| Formula | System | Method | Remark | Mean effective coordination number (ECoN) of Nd | Average Nd–ligand distance in the first coordination shell [angstrom] | Average q_Bader(Nd) [e] | Smallest neodymium–neodymium spacing [angstrom] | Shortest Nd–V_O distance [angstrom] | Change in bond vectors far from the dopant atoms (mean) [angstrom] |
|---|---|---|---|---|---|---|---|---|---|
| a free-standing (100) film of 6 cation layers cut from polar orthorhombic (Pca21) HfO2 | polar axis c, 1×2 cell, bare, doped with 2 Nd for Hf and 1 O vacancy per 51 Å² cell, dopants in the second cation layer | r2SCAN+rVV10 | not checked against measurements; the doped film is only metastable | 6.1 | 2.364 | 2.13 | 3.52 | 1.99 | 0.02 |